Ta4Rh (I4/m), (001) plane strained biaxially by -3% / PET-MAD-S 1.6 (machine-learned potential) / energy relative to the unstrained structure: 21.46 meV/atom / average in-plane stress (tensile positive): -7.129 GPa
C6H11AuCl2S3 (P212121), under uniaxial strain of +1% in the [001] direction / rVV10 / calculated bandgap energy: 2.94 eV